HSE06-D3//r2SCAN+rVV10 predicts that GeH4 adsorbed on hydroxylated monoclinic ZrO2(-111), with 4.5 bridging OH per nm² (coverage 0.75 per nm², intact) (remark: not checked against measurements) has an adsorption energy (negative if bound) of -0.51 eV.